First-principles data

formula, symmetry, functional, result, experiment
rocksalt lithium iodide, -, vdW-DF3-opt2, second-order elastic constant C33 41.8 GPa; second-order elastic constant C44 15.9 GPa; second-order elastic constant C66 15.9 GPa, "C44 = 13.5 GPa (rock salt, single crystal)"
CeCo3B2, P6/mmm, rVV10, spin magnetic moment of Ce 0.00 Bohr magnetons; spin magnetic moment of Co 0.00 Bohr magnetons, -